Computed values

Compound  Space group  Case  Theory  Remark  Result  experiment
Ag1 Cs2 F4  Cmce  -  r2SCAN  -  formation energy -2.3 eV atom⁻¹  -
Cl6 Hg2 Li1 Na1  Pmc2$_1$  -  r2SCAN+rVV10  -  formation energy -1.3 eV atom⁻¹  -
Os1 Te2 Th2  P$\bar{3}$m1  -  PBE  -  calculated VBM–CBM gap 0.4 eV  -
Nb3 S5  P1  -  PBE  -  volume per atom 18 Å^3/atom  -
Sc4Be3Ge4  C2/m  -  r2SCAN  -  volume per atom 16 Å^3/atom  -
Al1 N4 P1 Zn2  I$\bar{4}$2m  -  r2SCANh  -  calculated VBM–CBM gap 3.8 eV  -
Cs2 F6 Na1 Ni1  C2/m  -  r2SCAN+U  -  mass per unit volume 4.58 g/cc; E$_{hull}$ (compound itself excluded from the hull) -4 meV atom⁻¹  -
Lu1 Pd2 Sb1  Fm$\bar{3}$m  -  PBE  -  formation energy -0.8 eV atom⁻¹  -
Au1 C2 Ca2  C2/m  -  PBE  -  mass per unit volume 4.94 g/cc; E$_{hull}$ (compound itself excluded from the hull) 157 meV atom⁻¹; cohesive energy 4.74 eV atom⁻¹; density of states at the Fermi level 0.53 per eV per atom  -
N2 O1 Si2  C2/c  -  r2SCAN+rVV10  -  calculated VBM–CBM gap 4.7 eV  -
Al3 Cr5 O12  R3  -  r2SCAN+U  the magnetic order is undecided  maximum local moment m$_{max}$ 2.44 Bohr magnetons; volume magnetization μ$_{0M}$ 0.19 T; min(E$_{non}$-FM) − E$_{FM}$ -59.2 meV per magnetic atom  -
Co1 Ge1 H1 Nb1  P4/nmm  -  r2SCAN  -  K$_0$ 196 GPa  -
Ga2 H3 O9 P3  Pm  -  PBE  -  magnetic moment per atom 0.0 μB/atom  -
Sc2CoNi  Fm-3m  -  PBE  -  volume per atom 16 Å^3/atom  -
Au1 Fe6 Ga1  R$\bar{3}$m  -  r2SCAN  -  maximum local moment m$_{max}$ 2.96 Bohr magnetons; volume magnetization μ$_{0M}$ 1.87 T; magnitude of the spin polarisation of the Fermi-level density of states 54 %; min(E$_{non}$-FM) − E$_{FM}$ 127 meV per magnetic atom  -
Ga2 Ir1 Zr1  Cmcm  -  r2SCAN  -  magnetic moment per atom 0.0 μB/atom  -
Ba1 Li1 O4 V1  P6$_3$  -  r2SCAN  -  formation energy -2.9 eV atom⁻¹  -
BaFeTeO6  C2  -  HSE06  -  bandgap calculated with the HSE06 hybrid functional 1.51 eV  -
Hf1 O3 Sr1  R$\bar{3}$  -  r2SCAN  -  mass per unit volume 7.05 g/cc; E$_{hull}$ (compound itself excluded from the hull) 86 meV atom⁻¹; cohesive energy 6.90 eV atom⁻¹  Hf1 O3 Sr1 (orthorhombic perovskite, Pnma): density 7.6 g/cm³
Heusler Co$_2$NbAl  -  double counting: fixed, kelvin: 600  PBEsol+DMFT at 600 K with a fixed double counting, paramagnetic  -  gap in the paramagnetic DMFT spectral function 0.0 eV; DMFT mass enhancement 2.1; DMFT electronic specific heat coefficient per formula unit 27.5 mJ/(mol K²); maximum persistent local moment μ$_{loc}$ (one Cartesian component, paramagnetic DMFT) 0.6 Bohr magnetons; largest single-axis instantaneous local moment from dynamical mean-field theory 1.70 Bohr magnetons  -
As2 Ca1 Cd1 Mg1  P3m1  -  an optimally tuned hybrid (PBE-based, with a spin-orbit correction)  -  excess of the minimum direct energy gap over E$_g$ as predicted by the optimally tuned hybrid 0.00 eV  -
YNBr  C2/m  -  r2SCAN+rVV10  -  volume per atom 21 Å^3/atom  -
O3 Sc1 Ti1  R32  -  r2SCAN  the magnetic order is undecided  magnetic moment per atom 0.2 μB/atom  -
PbGeF8  R-3  -  r2SCAN  -  decomposition energy per F$_2$ released 1.46 eV per molecule; first-step weight loss due to F$_2$ release 8.8 %  -
Cl6 Cs2 Gd1 Na1  Fm$\bar{3}$m  -  r2SCAN  -  mass per unit volume 3.47 g/cc; E$_{hull}$ (compound itself excluded from the hull) -25 meV atom⁻¹; cohesive energy 3.88 eV atom⁻¹  density 3.52 g/cm³
PdF2-type CoF$_2$  -  -  r2SCAN+U  -  largest altermagnetic band splitting 0.15 eV; average altermagnetic spin splitting 0.025 eV; energy gain of the most stable altermagnetic configuration over the lowest non-altermagnetic one 0.1 meV per magnetic atom  -
zinc-blende CdTe  -  -  HSE06  -  calculated minimum direct band gap 1.57 eV  band gap 1.4 eV (298 K, direct)
Cr2 F5 O1  C2  -  r2SCAN+U  the magnetic order is undecided  magnetic moment per atom 0.6 μB/atom  -
CsPdF3  P63/mmc  -  HSE06  -  maximum local moment m$_{max}$ 1.41 Bohr magnetons; volume magnetization μ$_{0M}$ 0.09 T  -
orthorhombic Bi$_2$Se$_3$  Pnma  -  r2SCAN+rVV10  -  formation energy -0.4 eV atom⁻¹  Bi2Se3 (R-3m): formation enthalpy -33.5 kcal/mol (298 K, high-temperature calorimetry)
Gd6 O12 W1  R$\bar{3}$  -  r2SCAN  -  magnetic moment per atom 0.0 μB/atom  -
Li1 Lu1 Pb1  P$\bar{6}$2m  -  r2SCAN  -  formation energy -0.6 eV atom⁻¹  -